First-principles data

ZnMo6N6 (space group Fm-3m, no. 225) (along: 1 0 0) was studied in r²SCAN, where its ideal tensile strength along ⟨100⟩ equals 35.3 GPa and its elongation at peak tensile stress equals 16 %.